Task: estimate the DFT-r2SCAN result for TiV7Al4C4 (Pm).
Answer: length of lattice vector a 5.021 Å, lattice parameter b 2.901 Å, c lattice constant 13.21 Å and conventional-cell β 90.01 deg

Q: What does DFT-PBEsol give for H<sub>2</sub>Cd<sub>2</sub>O<sub>2</sub>BrCl (11-20) (P3m1) (film thickness 7.4 Å)?
A: The ionisation energy is 7.1 eV.

Task: estimate the DFT-PBEsol result for the (010) surface of TiVO4 (Cmmm) (6.6 Å film).
Answer: vacuum work function 5.2 eV

Task: estimate the r2SCAN+D3(BJ) result for ordered ThSe<sub>0.5</sub>S<sub>2.5</sub> (Pm).
Answer: mean nearest-neighbour distance of Se 2.237 Å and mean nearest-neighbour distance of S 2.429 Å

Q: What does r2SCAN0 give for HfZrO4 (P-4m2)?
A: The theoretical widest gap in the density of states around E<sub>F</sub> is 7.050 eV and the theoretical ε(lowest unoccupied) − ε(highest occupied) is 7.050 eV.

Q: What does PW91 give for the La<sub>Sr</sub> defect in SrAl<sub>4</sub> (I4/mmm) (site fraction 1/5) (remark: doubtful: it includes the strain energy of another functional's geometry)?
A: The substitution energy is -0.5 eV.

Q: What does DFT-PBE give for Ba3Al2Si2 (Immm) (remark: doubtful: it includes the strain energy of another functional's geometry)?
A: The ΔE<sub>f</sub> is -0.5 eV/atom.

Q: What does DFT (LDA) give for a 2D slab of Sb<sub>2</sub>Te<sub>3</sub> (R-3m) (1 layer thick)?
A: The ionisation energy is 5.0 eV.

Task: estimate the mBJ result for MgTiO<sub>3</sub> (P-1).
Answer: theoretical widest gap in the density of states around E<sub>F</sub> 4.400 eV and theoretical ε(lowest unoccupied) − ε(highest occupied) 4.400 eV
As measured, MgTiO3 (R-3) has a band gap of 3.7 eV (298 K).

Task: estimate the rev-vdW-DF2 result for a 2D slab of ordered In<sub>0.5</sub>Ga<sub>0.5</sub>Se.
Answer: ΔE<sub>f</sub> -0.5 eV/atom

Task: estimate the DFT (LDA) result for corundum-type In<sub>2</sub>O<sub>3</sub> (0001) (R-3c) (film thickness 7.3 Å).
Answer: ionisation energy 7.3 eV
Experimentally, In2O3 (Ia-3) has an ionisation energy of 8.15 eV.

Task: estimate the DFT-PBE result for the neutral V<sub>H</sub> defect (next to 1 Al and 1 Ga) in ordered Al<sub>0.5</sub>Ga<sub>0.5</sub>H<sub>3</sub> (Imma) (cell size N<sub>atoms</sub> = 32).
Answer: mean outward NN displacement Δr around the defect 0.125 Å and max. displacement of host atoms 0.191 Å